DFT results

Task: estimate the PET-OMAD-S (machine-learned potential) result for Pb₂CdS₃(001) (space group Cmcm) (thickness t = 11.7 Å).
Answer: surface formation energy 0.2 J/m^2

Task: estimate the GGA-PBEsol result for La₂Ni₂In(100) (space group P4/mbm) (thickness t = 7.5 Å).
Answer: surface formation energy 1.2 J/m^2